Ag-Pd-Au-Sn compound Ag3PdAuSn (space group P1, No. 1) by DFT-PBEsol (remark: doubtful) => mixing energy relative to Ag4AuSn and Pd4AuSn in the C2 structure -20.85 meV atom⁻¹
Ag-Pd-Au-Sn compound AgPd3AuSn (space group P1, No. 1) by DFT-PBEsol (remark: doubtful) => mixing energy relative to Ag4AuSn and Pd4AuSn in the C2 structure -24.66 meV atom⁻¹